crystal; functional; min. optical phonon freq. at Γ (imag. as negative) [1/cm]
alpha-zirconium; r2SCAN; 89.30